DFT results

| Compound | Case | Method | Remark | Si 2p XPS peak shift towards higher binding energy from the average position inside the elemental silicon [eV] |
|---|---|---|---|---|
| SiO2/Si(001) (biaxial strain: 1.5%, compressive) | Si atom (bonded to 1 O at 1.66 Å and 3 Si at 2.34 to 2.38 Å; 0.8 Å into the Si from the interface) in a stack | HSE06 ΔSCF | atoms' shifts narrowly missed their lab check; one small model of the interface; the frozen core made Si's shifts 12% too large in test molecules | 0.96 |